Calculated properties

PBE+D3(BJ) predicts that a (11-20) slab of Ga2InP3 in P3m1, #156 (3.9 Å film) has an electron affinity (EA) of 3.5 eV. vdW-DF-C09 predicts that the (100) surface of AgIn in C2/m (7.3 Å film) has a surface energy γ of 0.8 J m⁻².